We ran HSE06 on MgBeSn2P2As2 (P1) (+2% biaxial strain in the (001) plane) (remark: without LO-TO splitting) and found that its highest phonon wavenumber at q = 0 (without LO–TO splitting) is 508 1/cm.